Simulation summary

Task: estimate the DFT-PBEsol result for the band of the C-C stretch of CH3 bonded to C (mixed with the O-C stretch of CH bonded to two C and O; the lower in wavenumber of 2 such; one mode per cell) at the reacting site before the step O-AlMe(OiPr)* + H2O → O-Al(OH)(OiPr)* + CH4 (earlier: AlMe2(OiPr) monomer binds at O-H and loses Me as CH4) on a-InGaZnO4 (6.9 OH/nm²) (1.2 nm² cell) (remark: one small patch, and a learned potential made the glass).
Answer: average length of the stretching bonds 1.515 Å

Q: What does rev-vdW-DF2//r2SCAN+rVV10 give for SrO-terminated tetragonal SrTiO3(001), hydroxylated and reconstructed, with bridging OH (two Sr each) and lattice OH, plus 1.7 adsorbed HCl per nm² (1.21 nm² cell) (remark: a rebuilt layer, which a real surface needn't reach)?
A: The change in the vacuum level from the unmodified surface, with potentials aligned deep in the slab is 0.94 eV.